Computed values

r2SCAN gives Hf3Ti3Al2 [P2_1/m] (2:2 superlattice) a mean distance from Ti to its 12 nearest neighbours of 2.949 Å and a mean distance from Hf to its 12 nearest neighbours of 3.006 Å.
PBEsol+DMFT predicts that CuAgAlFeS4 [P2] (2 + 2 superlattice) (remark: not the ground state) has a largest lasting moment of a d shell in the paramagnet of 3.304 μB and a largest instantaneous moment of a d shell of 3.400 μB.
PET-OMAD-S (machine-learned potential) predicts that ZrPdPtGe2 [I-4m2] has a volume of 16.7 Å³/atom.
r2SCAN predicts that Rh3Ir [P6_3/mmc] has a volume of 13.9 Å³/atom.
r2SCAN predicts that Pt4CoNi [P4/nmm] has a magnetic moment of 0.75 μB/atom.
When WRh (phase not stated) is measured, the band gap is 0 eV (a metal, no gap). WC gives WRh [Pmma] a calculated band gap of 0.00 eV.
PBEsol gives Zn4TeSSe2 [I-4] (1 + 1 superlattice) a volume of 22.7 Å³/atom.
PBEsol predicts that HfAuGeSi [P4/nmm] has a density of states within about 0.4 eV of the Fermi level of 0.404 states/eV per atom.
PBEsol predicts that La2ZrTiSiGe [P222_1] (1:1 superlattice) has a volume of 23.1 Å³/atom.
r²SCAN-L gives TiNi2SiGe [I4mm] (1 + 1 superlattice) (remark: doubtful: it includes the strain energy of another functional's geometry) a formation energy of -0.44 eV/atom.
PET-MAD-S 1.6 (machine-learned potential) gives Fr2ZnCdAs2 [P-6m2] (1:1 superlattice) an elastic constant C44 of 9.87 GPa, a Poisson's ratio (Hill average) of 0.274, a longitudinal speed of sound in a polycrystal of 2.882 km/s, a transverse speed of sound in a polycrystal of 1.607 km/s and an elastic Debye temperature of 163.9 K.
PBEsol gives Ni2MnFe [Pmma] (2:2 superlattice) (remark: not the ground state) a density of 8.937 g/cm³, a mean distance to the nearest neighbour of 2.428 Å, a lattice constant a of 3.457 Å, a lattice constant b of 3.556 Å, a lattice constant c of 6.897 Å and a mean distance from Fe to its 12 nearest neighbours of 2.474 Å.